First-principles data

Within HISS, Sr2NaLaIr in P4/mmm is found to have a lowest zone-center optical phonon frequency (negative if imaginary) of 49.30 cm^-1. Ni6CoSb in P-6m2 was studied in SevenNet-l3i5 (machine-learned potential), where its lowest zone-center optical phonon frequency (negative if imaginary) equals 98.90 cm^-1. Within r2SCAN, FrGaO2 in I-42d ((001) plane strained biaxially by -3.6%, remaining dimensions unchanged) is found to have a lowest zone-center optical phonon frequency (negative if imaginary) of 34.64 cm^-1, an average electronic part of the relative permittivity of 3.587, a n∞ (orientational average) of 1.894 and a birefringence Δn (ne − no) of -0.010. Within r2SCAN, LiYSSe in R3m is found to have a lowest zone-center optical phonon frequency (negative if imaginary) of 131.1 cm^-1, an average electronic part of the relative permittivity of 5.690, a n∞ (orientational average) of 2.385 and a birefringence Δn (ne − no) of -0.219. Within r2SCAN, wurtz-stannite Ag2ZnSiS4 ((001) plane strained biaxially by +2%, remaining dimensions unchanged) is found to have a lowest zone-center optical phonon frequency (negative if imaginary) of 35.80 cm^-1, an average electronic part of the relative permittivity of 5.716 and a n∞ (orientational average) of 2.391. IrPdCuGa in F-43m (-2% biaxial strain in the (001) plane) was studied in rev-vdW-DF2, where its lowest zone-center optical phonon frequency (negative if imaginary) equals 127.5 cm^-1. Within PBEsol, molybdenum diarsenide (MoAs2) in C2/m (ε_biax = -1.6% in the (001) plane) is found to have a lowest zone-center optical phonon frequency (negative if imaginary) of 140.0 cm^-1. Ba2Li3Ge in R-3m was studied in PET-MAD-S 1.6 (machine-learned potential) (remark: doubtful: it relaxed to a cell whose proportions differ from the given one's by over 8%), where its lowest zone-center optical phonon frequency (negative if imaginary) equals 33.21 cm^-1. La2Pd2O5 in P42/m (shear strain of +1.5% between the [001] and [110] directions) was studied in PBEsol, where its lowest zone-center optical phonon frequency (negative if imaginary) equals 97.48 cm^-1, its average electronic part of the relative permittivity equals 7.490 and its n∞ (orientational average) equals 2.737. Within r2SCAN, La6MoO12 in R-3 (at 2 GPa) is found to have a lowest zone-center optical phonon frequency (negative if imaginary) of 85.93 cm^-1, an average electronic part of the relative permittivity of 4.605, a n∞ (orientational average) of 2.146 and a birefringence Δn (ne − no) of -0.071. SrIr2O6 in P-31m (shear strain of +3.6% between the [11-20] and [1-100] directions) was studied in SevenNet-0 (machine-learned potential), where its lowest zone-center optical phonon frequency (negative if imaginary) equals 90.97 cm^-1. Within PBEsol, La4Ga3Si5 in Cm is found to have a lowest zone-center optical phonon frequency (negative if imaginary) of 40.88 cm^-1. Within PET-OMAD-S (machine-learned potential), Mg3PbSe4 in I-42m is found to have a lowest zone-center optical phonon frequency (negative if imaginary) of 47.08 cm^-1. Hf4TiS6Se4 in P3m1 (-1% uniaxial deformation along [1-100]) was studied in rVV10, where its lowest zone-center optical phonon frequency (negative if imaginary) equals 12.92 cm^-1. Within r2SCAN, ordered In0.4Al0.6As in Imm2 is found to have a lowest zone-center optical phonon frequency (negative if imaginary) of 52.83 cm^-1, a lattice thermal conductivity (κxx + κyy + κzz)/3 at 300 K of 20.10 W m⁻¹ K⁻¹ and an orientation-averaged phonon thermal conductivity at 300 K for isotopically pure material of 20.14 W m⁻¹ K⁻¹. Y6InSnC2 in Fm-3m (at the lattice parameters of Y6SnGeC2) was studied in r2SCAN, where its lowest zone-center optical phonon frequency (negative if imaginary) equals 61.34 cm^-1.